Calculated properties

## Mg3MnPd6 [P21/m]
r²SCAN results
number of electrons in occupied 3d states per Mn atom: 5.4
manganese 3d band centre (filled states only, Fermi level at zero): -3.41 eV
number of electrons in occupied 4d states per Pd atom: 9.6
palladium 4d band centre (filled states only, Fermi level at zero): -2.99 eV

## GaCrS3 [C2/c]
r²SCAN results
number of electrons in occupied 4s states per Ga atom: 1.0
VBM-referenced center of mass of the occupied Ga 4s partial DOS: -8.22 eV
number of electrons in occupied 4p states per Ga atom: 1.7
number of electrons in occupied 3d states per Cr atom: 4.7
VBM-referenced center of mass of the occupied Cr 3d partial DOS: -2.39 eV
number of electrons in occupied 3p states per S atom: 4.6

## Ag3InF6 [P2_1/c]
r²SCAN results
number of electrons in occupied 2p states per F atom: 5.6
VBM-referenced center of mass of the occupied F 2p partial DOS: -3.88 eV

## Au3Bi5Sb [P31m]
r2SCAN+rVV10 results
number of electrons in occupied 5d states per Au atom: 9.6
gold 5d band centre (filled states only, Fermi level at zero): -5.10 eV
number of electrons in occupied 6s states per Bi atom: 1.9
bismuth 6s band centre (filled states only, Fermi level at zero): -10.94 eV
number of electrons in occupied 6p states per Bi atom: 3.2
bismuth 6p band centre (filled states only, Fermi level at zero): -2.92 eV

## La6In5Sb [Immm]
r²SCAN results
number of electrons in occupied 5d states per La atom: 2.2
lanthanum 5d band centre (filled states only, Fermi level at zero): -1.84 eV
number of electrons in occupied 4f states per La atom: 0.1
lanthanum 4f band centre (filled states only, Fermi level at zero): -1.13 eV
number of electrons in occupied 5s states per In atom: 1.2
indium 5s band centre (filled states only, Fermi level at zero): -5.36 eV

## Y2Fe6Co6P7 [P-6]
r²SCAN results
number of electrons in occupied 4d states per Y atom: 2.4
yttrium 4d band centre (filled states only, Fermi level at zero): -3.56 eV
number of electrons in occupied 3d states per Fe atom: 6.9
iron 3d band centre (filled states only, Fermi level at zero): -2.41 eV
number of electrons in occupied 3d states per Co atom: 8.0
cobalt 3d band centre (filled states only, Fermi level at zero): -2.13 eV

## Sc2Mn4Ni3C3 [C2/c]
r²SCAN results
number of electrons in occupied 3d states per Sc atom: 1.9
scandium 3d band centre (filled states only, Fermi level at zero): -2.76 eV
number of electrons in occupied 3d states per Mn atom: 5.7
manganese 3d band centre (filled states only, Fermi level at zero): -2.82 eV
number of electrons in occupied 3d states per Ni atom: 8.8
nickel 3d band centre (filled states only, Fermi level at zero): -2.00 eV

## Au8Zn2Si [Immm]
r²SCAN results
number of electrons in occupied 5d states per Au atom: 9.7
gold 5d band centre (filled states only, Fermi level at zero): -4.85 eV
number of electrons in occupied 3d states per Zn atom: 10
zinc 3d band centre (filled states only, Fermi level at zero): -7.76 eV
number of electrons in occupied 3p states per Si atom: 3.2
silicon 3p band centre (filled states only, Fermi level at zero): -4.90 eV

## FeCl2·2H2O [C2/m]
r2SCAN+U+rVV10 results
number of electrons in occupied 3p states per Cl atom: 5.6
VBM-referenced center of mass of the occupied Cl 3p partial DOS: -2.69 eV

## C14H18CuMo4N10O13 [P-1]
r2SCAN+rVV10 results
number of electrons in occupied 2p states per O atom: 4.7
VBM-referenced center of mass of the occupied O 2p partial DOS: -2.93 eV
number of electrons in occupied 2p states per N atom: 3.4
VBM-referenced center of mass of the occupied N 2p partial DOS: -5.09 eV
number of electrons in occupied 1s states per H atom: 0.6
VBM-referenced center of mass of the occupied H 1s partial DOS: -5.50 eV

## UVP [Pnma]
r²SCAN results
number of electrons in occupied 6d states per U atom: 2.9
number of electrons in occupied 5f states per U atom: 3.1
uranium 5f band centre (filled states only, Fermi level at zero): -1.02 eV
number of electrons in occupied 3d states per V atom: 3.9
vanadium 3d band centre (filled states only, Fermi level at zero): -1.68 eV
number of electrons in occupied 3p states per P atom: 3.3

## FePd2Pt [P4/mmm]
r²SCAN results
number of electrons in occupied 3d states per Fe atom: 6.5
iron 3d band centre (filled states only, Fermi level at zero): -3.44 eV
number of electrons in occupied 4d states per Pd atom: 9.3
palladium 4d band centre (filled states only, Fermi level at zero): -3.13 eV
number of electrons in occupied 5d states per Pt atom: 9.0
platinum 5d band centre (filled states only, Fermi level at zero): -2.80 eV

## ZnGa3 [P4/mmm]
r²SCAN results
number of electrons in occupied 3d states per Zn atom: 10
zinc 3d band centre (filled states only, Fermi level at zero): -7.73 eV
number of electrons in occupied 4s states per Ga atom: 1.2
gallium 4s band centre (filled states only, Fermi level at zero): -5.69 eV
number of electrons in occupied 4p states per Ga atom: 2.1
gallium 4p band centre (filled states only, Fermi level at zero): -4.34 eV

## La4SiO2 [Cmcm]
r²SCAN results
number of electrons in occupied 5d states per La atom: 1.9
lanthanum 5d band centre (filled states only, Fermi level at zero): -2.08 eV
number of electrons in occupied 4f states per La atom: 0.2
lanthanum 4f band centre (filled states only, Fermi level at zero): -2.17 eV
number of electrons in occupied 3p states per Si atom: 2.9
silicon 3p band centre (filled states only, Fermi level at zero): -1.75 eV

## Y4ScIn [P2_1/m]
r²SCAN results
number of electrons in occupied 5p states per In atom: 2.6
indium 5p band centre (filled states only, Fermi level at zero): -1.67 eV

## Ag6Au5Zn [C2/m]
r²SCAN results
number of electrons in occupied 4d states per Ag atom: 9.9
silver 4d band centre (filled states only, Fermi level at zero): -4.82 eV
number of electrons in occupied 5d states per Au atom: 9.8
gold 5d band centre (filled states only, Fermi level at zero): -4.46 eV
number of electrons in occupied 3d states per Zn atom: 10
zinc 3d band centre (filled states only, Fermi level at zero): -7.73 eV

## Ti3Pd2In2 [R-3m]
r²SCAN results
number of electrons in occupied 3d states per Ti atom: 2.8
titanium 3d band centre (filled states only, Fermi level at zero): -1.82 eV
number of electrons in occupied 4d states per Pd atom: 9.3
palladium 4d band centre (filled states only, Fermi level at zero): -3.78 eV
number of electrons in occupied 5s states per In atom: 1.2
indium 5s band centre (filled states only, Fermi level at zero): -6.56 eV

## V5Ga [Cmmm]
r²SCAN results
number of electrons in occupied 3d states per V atom: 3.9
vanadium 3d band centre (filled states only, Fermi level at zero): -1.64 eV
number of electrons in occupied 4s states per Ga atom: 1.2
gallium 4s band centre (filled states only, Fermi level at zero): -7.14 eV
number of electrons in occupied 4p states per Ga atom: 2.7
gallium 4p band centre (filled states only, Fermi level at zero): -2.94 eV

## LaCo4Cu [P-6m2]
r²SCAN results
number of electrons in occupied 3d states per Cu atom: 9.7
copper 3d band centre (filled states only, Fermi level at zero): -3.37 eV

## Y2Ru2Sn [Immm]
r²SCAN results
number of electrons in occupied 5p states per Sn atom: 2.8
tin 5p band centre (filled states only, Fermi level at zero): -3.06 eV

## Pu2ClF4 [R-3m]
r2SCAN+U results
number of electrons in occupied 2p states per F atom: 5.5
fluorine 2p band centre (filled states only, Fermi level at zero): -7.75 eV

## Sr2NiIr3Ga4 [P-4m2]
r²SCAN results
number of electrons in occupied 3d states per Ni atom: 8.9
nickel 3d band centre (filled states only, Fermi level at zero): -1.67 eV
number of electrons in occupied 5d states per Ir atom: 8.3
iridium 5d band centre (filled states only, Fermi level at zero): -2.48 eV
number of electrons in occupied 4s states per Ga atom: 1.3
gallium 4s band centre (filled states only, Fermi level at zero): -6.87 eV

## Sc5Zr [P-62m]
r²SCAN results
number of electrons in occupied 3d states per Sc atom: 1.8
scandium 3d band centre (filled states only, Fermi level at zero): -0.94 eV
number of electrons in occupied 4d states per Zr atom: 3.3
zirconium 4d band centre (filled states only, Fermi level at zero): -0.95 eV

## LaIr6Ge6 [P6/mmm]
r²SCAN results
number of electrons in occupied 4s states per Ge atom: 1.4
germanium 4s band centre (filled states only, Fermi level at zero): -9.45 eV
number of electrons in occupied 4p states per Ge atom: 2.6
germanium 4p band centre (filled states only, Fermi level at zero): -4.45 eV

## KAl2Br7 [P2_1/c]
r2SCAN+rVV10 results
number of electrons in occupied 3p states per K atom: 6.0
VBM-referenced center of mass of the occupied K 3p partial DOS: -11.93 eV
number of electrons in occupied 3p states per Al atom: 1.5
number of electrons in occupied 4p states per Br atom: 5.4
VBM-referenced center of mass of the occupied Br 4p partial DOS: -1.41 eV

## Hf4AlBi2 [I4/mcm]
r²SCAN results
number of electrons in occupied 5d states per Hf atom: 3.1
hafnium 5d band centre (filled states only, Fermi level at zero): -1.83 eV
number of electrons in occupied 3p states per Al atom: 2.4
aluminum 3p band centre (filled states only, Fermi level at zero): -2.90 eV
number of electrons in occupied 6s states per Bi atom: 1.6
bismuth 6s band centre (filled states only, Fermi level at zero): -11.35 eV

## Ba2PdZn4Ge3 [P-4m2]
r²SCAN results
number of electrons in occupied 5p states per Ba atom: 6.0
barium 5p band centre (filled states only, Fermi level at zero): -13.49 eV
number of electrons in occupied 4d states per Pd atom: 9.6
palladium 4d band centre (filled states only, Fermi level at zero): -2.80 eV
number of electrons in occupied 3d states per Zn atom: 10
zinc 3d band centre (filled states only, Fermi level at zero): -7.45 eV

## Sr5Au4Ge [P4/mmm]
r²SCAN results
number of electrons in occupied 5d states per Au atom: 9.9
gold 5d band centre (filled states only, Fermi level at zero): -4.58 eV
number of electrons in occupied 4s states per Ge atom: 1.8
germanium 4s band centre (filled states only, Fermi level at zero): -7.89 eV
number of electrons in occupied 4p states per Ge atom: 3.7
germanium 4p band centre (filled states only, Fermi level at zero): -1.48 eV

## RhIrO4 [I41md]
r²SCAN results
number of electrons in occupied 4d states per Rh atom: 7.1
rhodium 4d band centre (filled states only, Fermi level at zero): -3.45 eV
number of electrons in occupied 5d states per Ir atom: 6.6
iridium 5d band centre (filled states only, Fermi level at zero): -4.03 eV
number of electrons in occupied 2p states per O atom: 4.8
oxygen 2p band centre (filled states only, Fermi level at zero): -5.13 eV

## trimanganese carbide [P6_322]
r²SCAN results
number of electrons in occupied 3d states per Mn atom: 5.6
manganese 3d band centre (filled states only, Fermi level at zero): -2.97 eV
number of electrons in occupied 2p states per C atom: 3.7
carbon 2p band centre (filled states only, Fermi level at zero): -4.74 eV

## ScGeF7 [P21/m]
r²SCAN results
number of electrons in occupied 3d states per Sc atom: 0.9
VBM-referenced center of mass of the occupied Sc 3d partial DOS: -2.96 eV
number of electrons in occupied 4s states per Ge atom: 0.5
VBM-referenced center of mass of the occupied Ge 4s partial DOS: -7.17 eV
number of electrons in occupied 4p states per Ge atom: 0.7
VBM-referenced center of mass of the occupied Ge 4p partial DOS: -4.31 eV

## Mg5CoO6 [C2/m]
r2SCAN+U results
number of electrons in occupied 3d states per Co atom: 7.2
VBM-referenced center of mass of the occupied Co 3d partial DOS: -2.46 eV
number of electrons in occupied 2p states per O atom: 5.5
VBM-referenced center of mass of the occupied O 2p partial DOS: -2.78 eV